Formula, Space group, Method, Remark, Result
monoclinic indium orthoniobate, -, HSE06, -, smallest first-neighbour distance of oxygen 1.873 Å; longest O–X distance (X = first-shell neighbor) 2.145 Å
HfBaAs₂O₈, C2/m, r2SCAN, doubtful: two programs disagree under PBEsol, smallest first-neighbour distance of oxygen 1.657 Å